monoclinic ordered NbAs$_{0.75}$P$_{0.25}$ [C2, #5] was studied in GGA-PBEsol, where its energy of mixing from NbP and NbAs in the I41md structure equals 10.57 meV/atom. Within LDA, triclinic ordered NbAs$_{0.625}$P$_{0.375}$ [P1, #1] (remark: doubtful: it includes the strain energy of another functional's geometry) is found to have an energy of mixing from NbP and NbAs in the I41md structure of 11.56 meV/atom.